Computed values

Formula	Symmetry	Case	Method	Remark	Surface energy [J m⁻²]
Li2Sn5	P4/mbm	(100) surface, 15.2 Å film	PET-OMat-S (machine-learned potential)	-	0.41
ordered MgSe0.75Te0.25(010)	Cm	8.6 Å slab	SevenNet-l3i5+D3(BJ) (machine-learned potential)	-	0.59
RuNi(11-20)	R-3m	7.9 Å slab	PET-OMat-S (machine-learned potential)	-	2.42
TaNiAl2(100)	I-4m2	7.6 Å slab	PET-OMat-S (machine-learned potential)	-	1.75
AgSbSeTe	P3m1	(11-20) surface, 8.5 Å film	DFT (PBE)	-	0.20
tin dioxide(100)	I4/m	10.7 Å slab	rigid-ion Morse (force field)	-	1.26
Pt2Al3(10-10)	P-3m1	7.3 Å slab	PET-OMat-S (machine-learned potential)	-	1.77
marcasite-type ruthenium ditelluride(100)	Pnnm	5.3 Å slab	rev-vdW-DF2	doubtful: it includes the strain energy of another functional's geometry	1.62
TaMoN2(100)	Imm2	7.2 Å slab	DFT (PBEsol)	-	2.87
CoTiO3	R-3	(0001) surface, 4.6 Å film	WC	doubtful: it includes the strain energy of another functional's geometry	1.03
Cs2O6BrCl(010)	Cm	12.8 Å slab	DFT (PBEsol)	-	0.15
FeCoB2(100)	Pmn21	4.5 Å slab	PET-OMat-S (machine-learned potential)	-	3.01